At the rev-vdW-DF2 level, the band of the skeletal bend at Mo bonded to five C and O (mixed with the skeletal bend at C bonded to Mo and O; one mode per cell) at the reacting site after the step Mo(CO)6 → Mo(CO)5* + CO on α-cristobalite SiO2(101) with 4.9 single silanols per nm² (1.6 nm² cell) (remark: not checked against measurements; the product may have lower forms) shows a per-cell infrared absorption intensity for light polarized normal to the surface of 16 km/mol.
At the r2SCAN+rVV10 level, the band of the antisymmetric stretch of H bonded to two Si (one mode per cell) at the reacting site after the step SiH3* → SiH* + H2(g) (at two bonded surface atoms (Ge-SiH3 and Ge-H)) on otherwise H-terminated Si(110) (1.3 nm² cell) (remark: not checked against measurements; this method's intensities are noisy on Si and Ge, and weak ones by twofold or more; the product may have lower forms) shows a per-cell infrared absorption intensity for light polarized normal to the surface of 63 km/mol.